{"formula": "hydroxylated α-Al2O3(0001), with 15.3 bridging OH per nm²", "case": "surface Al atom (bonded to 5 O; 1.4 Å below the adsorbate-free surface's top heavy atom; one of 2 alike) beside reacted MoCl5 (turned into Cl5HMoO (with OH from the slab, with no bond to the surface)), coverage 0.73 per nm²", "xc": "r²SCAN+rVV10", "remark": "other products may be lower", "shortest bond length Al-O [Å]": 1.78, "longest bond length Al-O [Å]": 1.91}